Computed values

compound & symmetry & case & method & remark & result \\
\hline
Ba$_2$MnF$_7$ & Cc & - & r2SCAN+U & - & ρ 4.95 g cm⁻³; energy relative to the most stable decomposition products -3 meV atom⁻¹ \\
TlZr2O2 & I4/mmm & (112) surface & r2SCAN & - & WF 3.62 eV \\
Sr$_4$S$_3$ & R$\bar{3}$m & - & r2SCAN & - & highest magnetic moment on any atom 0.17 μB; μ$_{0M}$ 0.00 T; Fermi-level spin polarization magnitude 7 % \\
Mg$_2$MnRuN$_4$ & P2$_1$/m & - & r2SCAN & - & highest magnetic moment on any atom 2.63 μB; μ$_{0M}$ 0.00 T; energy of the lowest non-ferromagnetic order relative to the ferromagnetic state -13 meV per magnetic atom \\
Cu$_2$ZnO$_2$ & P2$_1$2$_1$2$_1$ & - & r2SCAN+rVV10 & - & formation energy -0.82 eV atom⁻¹ \\
LiGdHfO$_4$ & P4$_1$22 & - & r2SCAN & - & highest magnetic moment on any atom 6.84 μB; μ$_{0M}$ 0.00 T; energy of the lowest non-ferromagnetic order relative to the ferromagnetic state -2 meV per magnetic atom \\
CuGa$_3$P$_2$S$_2$ & P$\bar{4}$m2 & - & r2SCAN+rVV10 & - & formation energy -0.60 eV atom⁻¹ \\
Mn$_3$FeGe$_3$ & P$\bar{3}$1m & - & r2SCAN & - & ρ 7.05 g cm⁻³; energy relative to the most stable decomposition products 110 meV atom⁻¹; cohesive energy of the solid 3.76 eV atom⁻¹; Fermi-level density of states 0.50 per eV per atom \\
(211) Cs$_2$AuI surface & Fm$\bar{3}$m & - & r2SCAN & - & specific surface energy 0.17 J/m^2 \\
Ag2RhF6 & P42/mnm & - & HSE06 & - & calculated band-gap energy 0.90 eV \\
BaCo8RuSi4 & I4/mcm & - & r2SCAN & - & formation energy -0.17 eV atom⁻¹ \\
Mg$_3$O$_2$(TeO$_3$) & P2$_1$ & - & r2SCAN+rVV10 & - & mean atomic volume 12.3 Å³ per atom \\
SnGeO4 & P2/c & - & r2SCAN+rVV10 & - & mean atomic volume 10.5 Å³ per atom \\
(02$\bar{2}$1) MgGaBi surface & P3m1 & - & r2SCAN+rVV10 & perhaps lowered by a distortion & specific surface energy 0.32 J/m^2 \\
CoZnB & Cmcm & - & r2SCAN & - & net spin moment 0.00 Bohr magnetons per atom \\
FeNb$_5$O$_{14}$ & C2/m & - & r2SCAN & - & compression modulus 149 GPa \\